Computed values

A freestanding 1.47-nm-diameter nanowire oriented along the [111] direction of gold (space group Fm-3m, No. 225) (69 atoms/cell, 300 K, I ∥ wire axis) was studied in r²SCAN (remark: not checked against measurements; the k-mesh may miscount a channel), where its ballistic conductance (Fermi level shifted by -0.2 eV) equals 13.5 G₀, its ballistic conductance (Fermi level shifted by -0.1 eV) equals 12.5 G₀, its ballistic conductance (Fermi level shifted by +0.1 eV) equals 10.6 G₀ and its ballistic conductance (Fermi level shifted by +0.2 eV) equals 11.8 G₀.